Simulation summary

Crystal, Space group, Case, Method, Result, measured
BaCdPb2, Amm2, -, DFT (PBEsol), theoretical density 7.802 g cm⁻³; mean nearest-neighbor separation 3.204 angstrom; length of lattice vector a 4.632 angstrom; lattice parameter b 4.651 angstrom; lattice parameter c 13.12 angstrom; average Pb-site bond length (first coordination sphere) 3.277 angstrom, -
orthorhombic Ag2O4PbSi, Pmmm, -, PBE+D3(BJ), theoretical density 8.443 g cm⁻³; mean nearest-neighbor separation 2.135 angstrom; length of lattice vector a 2.799 angstrom; lattice parameter b 4.551 angstrom; lattice parameter c 7.953 angstrom; average nearest-neighbor distance at the 4-coordinate Ag site 2.426 angstrom, -
rhombohedral AsIn5P4, R3m, -, DFT (PBE), theoretical density 4.744 g cm⁻³; mean nearest-neighbor separation 2.588 angstrom; length of lattice vector a 4.245 angstrom; lattice parameter c 52.00 angstrom; average nearest-neighbor distance at the 4-coordinate In site 2.600 angstrom, -
monoclinic AlAsGaN, Pm, -, DFT (PBE), theoretical density 4.498 g cm⁻³; mean nearest-neighbor separation 2.083 angstrom; length of lattice vector a 6.598 angstrom; lattice parameter b 3.587 angstrom; lattice parameter c 11.79 angstrom; conventional unit-cell parameter β 100.9 deg, -
tetragonal MgNb2O6Sr, P4/mmm, -, DFT-LDA, theoretical density 5.249 g cm⁻³; mean nearest-neighbor separation 2.146 angstrom; length of lattice vector a 5.604 angstrom; lattice parameter c 3.966 angstrom; average nearest-neighbor distance at the 12-coordinate Mg site 2.803 angstrom, -
tetragonal B2Co3Hf2Pt3, P4mm, -, DFT (PBE), theoretical density 14.07 g cm⁻³; mean nearest-neighbor separation 2.178 angstrom; length of lattice vector a 3.823 angstrom; lattice parameter c 9.206 angstrom; average Co-site bond length (first coordination sphere) 1.920 angstrom, -
orthorhombic Ge2Sn, Pnnm, -, DFT (PBE), theoretical density 6.029 g cm⁻³; mean nearest-neighbor separation 2.644 angstrom; length of lattice vector a 6.337 angstrom; lattice parameter b 7.304 angstrom; lattice parameter c 3.142 angstrom; average nearest-neighbor distance at the 6-coordinate Sn site 2.915 angstrom, -
trigonal Se, P3121, at 1 GPa, r2SCAN meta-GGA, theoretical density 4.886 g cm⁻³; mean nearest-neighbor separation 2.385 angstrom; shortest distance between selenium and a neighbouring atom 2.385 angstrom, "Se (gray (metallic), hexagonal, P3121) at ambient pressure: density = 4.81 g/cm³ (293 K)"
tetragonal CaO2Zn, I41/amd, -, DFT (PBEsol), theoretical density 4.889 g cm⁻³; mean nearest-neighbor separation 2.072 angstrom; length of lattice vector a 4.659 angstrom; lattice parameter c 8.604 angstrom; average nearest-neighbor distance at the 6-coordinate Ca site 2.327 angstrom, -
tetragonal GeSe4Sn3, I4/mmm, -, r2SCAN meta-GGA, theoretical density 5.944 g cm⁻³; mean nearest-neighbor separation 2.905 angstrom; length of lattice vector a 5.933 angstrom; lattice parameter c 23.64 angstrom, -
tetragonal Au2MoO6Ti, P4/mmm, -, DFT (PBE), theoretical density 8.692 g cm⁻³; mean nearest-neighbor separation 2.068 angstrom; length of lattice vector a 3.916 angstrom; lattice parameter c 7.894 angstrom; average nearest-neighbor distance at the 4-coordinate Au site 2.600 angstrom, -
WNbS4, P-6m2, -, PBE+D3(BJ), theoretical density 6.231 g cm⁻³; mean nearest-neighbor separation 2.435 angstrom; length of lattice vector a 3.223 angstrom; lattice parameter c 11.99 angstrom; average nearest-neighbor distance at the 6-coordinate Nb site 2.449 angstrom, -
cubic O3SrTi, Pm-3m, -, DFT (PBEsol), theoretical density 5.164 g cm⁻³; mean nearest-neighbor separation 2.108 angstrom; length of lattice vector a 3.893 angstrom; shortest distance between titanium and a neighbouring atom 1.946 angstrom, "density = 5110 kg/m³ (298 K), a = 3.905 Å (cubic perovskite, bulk)"
ZnTlGe, P63mc, -, DFT (PBEsol), theoretical density 7.815 g cm⁻³; mean nearest-neighbor separation 2.600 angstrom; length of lattice vector a 4.215 angstrom; lattice parameter c 9.456 angstrom; average nearest-neighbor distance at the 9-coordinate Zn site 3.083 angstrom, -
rhombohedral Bi2GeS2Te2, R3m, -, rVV10, theoretical density 6.623 g cm⁻³; mean nearest-neighbor separation 2.894 angstrom; length of lattice vector a 4.204 angstrom; lattice parameter c 39.80 angstrom; average Bi-site bond length (first coordination sphere) 3.136 angstrom, -
cubic PY, Fm-3m, -, DFT (PBEsol), theoretical density 4.525 g cm⁻³; mean nearest-neighbor separation 2.802 angstrom; length of lattice vector a 5.604 angstrom; average nearest-neighbor distance at the 6-coordinate P site 2.802 angstrom, "density = 4.388 g/cm³ (X-ray), a = 5.661 Å (NaCl type)"